Calculated properties

Q: What does DFT-PBEsol give for Al5P4As (space group Cm, No. 8)?
A: The lowest optical phonon frequency at Γ (imaginary shown as negative) is 92.27 1/cm.